First-principles data

## ordered Ba₀.₅Sr₀.₅Cl₂ (P4/mmm)
PET-OMAD-S (machine-learned potential) results
energy of mixing from SrCl2 and BaCl2 in the Fm-3m structure: 6.981 meV/atom